Calculated properties

Rh4Ni2Hf2C (No. 139) / r²SCAN / colour CIELAB (L*) 79 / colour CIELAB (a*) 0.00 / colour CIELAB (b*) 2 / colour CIELAB (C*) 2
Al2CaS4 (No. 70) / r²SCAN / bulk modulus 48 GPa